amorphous SiO₂ surface bearing 4.1 OH groups per nm², reaction [C6H5O3P]H* + Ru(EtCp)2 → [C6H5O3P]Ru(EtCp)* + EtCpH (Ru(EtCp)2 = bis(ethylcyclopentadienyl)ruthenium) at a full inhibitor layer of phenylphosphonic acid (bound by PhPO3H2 + OH* → PC6H6O3* + H2O; 3.4 per nm²), less one molecule per cell,, 1.45 nm² supercell | r2SCAN+rVV10 (remark: an unconfirmed saddle; one patch of a glass that a learned potential made; the slab has a lower form) | Bader partial charge on the reacting H atom in the transition-state structure: 0.49 e | Bader partial charge on the reacting Ru atom in the transition-state structure: 0.80 e | Bader partial charge on the reacting C atom in the transition-state structure: -0.20 e
amorphous HfO₂ surface bearing 6.7 OH groups per nm², HfCl4 adsorbed on a full inhibitor layer of butyltrihydroxysilane (bound by Si(nBu)(OH)3 + OH* → SiC4H11O3* + H2O; 4.2 per nm²), A = 1.19 nm², P = 10 Pa | transition-state theory on HSE06-D3(BJ)//r2SCAN+rVV10 (remark: not checked against measurements; one patch of a glass that a learned potential made; the reference layer relaxed to a lower form; with estimated vibrations) | log10 θ_mol,eq (fractional, non-reactive) at 250 °C: -7.3
clean TiN(100), reaction Ru(chd)(CO)3 → Ru(chd)(CO)2* + CO* (Ru(chd)(CO)3 = tricarbonyl(1,3-cyclohexadiene)ruthenium) at a full inhibitor layer of ethanol (bound by EtOH → C2H5O* + ½ H2; 6.7 per nm²), less one molecule per cell,, 1.78 nm² supercell | r2SCAN+rVV10 (remark: an unconfirmed saddle) | Bader partial charge on the reacting Ti atom in the transition-state structure: 1.89 e | Bader partial charge on the reacting Ru atom in the transition-state structure: 0.76 e | Bader partial charge on the reacting C atom in the transition-state structure: 0.86 e